{"formula": "aqueous-phase Ta–O bond scission by HF + H3O⁺ in the Ta2O5 model cluster TaO(OH)2-OTaO(OH)2", "case": "3 additional explicit water molecules, 1 M preassociated etchant, incoming ligand binds to the metal first", "xc": "ωB97M-V/SMD//B3LYP-D4", "remark": "this method missed its lab check; includes the metal's uptake of water; the metal may hold too few waters; forms with a further bridge, which can be much lower, were left out", "Gibbs energy of the reactant complex relative to the separated reactants (25 °C) [kJ/mol]": -119.5}
{"formula": "monoclinic ZrO2", "sg": "P21/c", "case": "Ti on Zr's site next to Y on Zr's site, charge 0, spin 1/2, about C1 symmetry, nucleus: O with 3 Zr at 2.18 to 2.22 Å and 1 O at 2.33 Å, with the most spin", "xc": "DD-PBE0 on HSE06 geometries", "remark": "a lower, rearranged state exists", "isotropic ¹⁷O hyperfine coupling a [MHz]": -47.3, "axial ¹⁷O hyperfine coupling b (A∥ = a + 2b) [MHz]": -109, "quadrupole coupling eQVzz/h of ¹⁷O [MHz]": -11.4, "net spin on the atom (in its Voronoi cell) [electrons]": 0.695}
{"formula": "transition state of the gas-phase ligand metathesis of ScCl3 with SiF4 yielding ScCl2F and SiClF3", "case": "singlet reaction channel", "xc": "ωB97X-D3(BJ)", "Sc-Cl distance (breaking bond) [Å]": 2.43, "Sc-Cl Mayer bond order (breaking bond)": 0.62, "Si-F distance (breaking bond) [Å]": 1.76, "Si-F Mayer bond order (breaking bond)": 0.70, "Sc-F distance (forming bond) [Å]": 2.04, "Sc-F Mayer bond order (forming bond)": 0.35}
{"formula": "NH3-assisted aqueous reaction Si(NH2)2(OH)-OSiH3 + H2O (Si–O cleavage, Si oxynitride cluster model)", "case": "extra explicit waters: 3, etchant: 1 M, mechanism: associative, path: alternative to the lowest found", "xc": "r2SCAN-D4/SMD//B3LYP-D4", "remark": "this method missed its lab check", "Gibbs energy barrier at 25 °C (largest rise from the reactants or any minimum reached first) [kJ/mol]": 76.0}